| crystal | space group | method | remark | ΔE_mix vs. Im-3m Mo and Im-3m Ru [meV/atom] |
|---|---|---|---|---|
| RuMo3 | Fm-3m | LDA | doubtful: it includes the strain energy of another functional's geometry | 10.76 |